{"compound": "(11-1)-oriented Rb4P2S6·6H2O surface", "space_group": "P2_1/c", "system": "top layer 4 H (out of RbS2H4), then O, O (out of RbO), Rb, Rb (out of RbO), RbS2 (out of RbS2H4) and H", "method": "r²SCAN", "surface formation energy [J/m^2]": 0.2}
{"compound": "SrZnTi2O6 (strontium zinc titanium oxide)", "space_group": "C2/c", "system": "(110) surface, top layer O, then Sr", "method": "r²SCAN", "surface formation energy [J/m^2]": 0.8}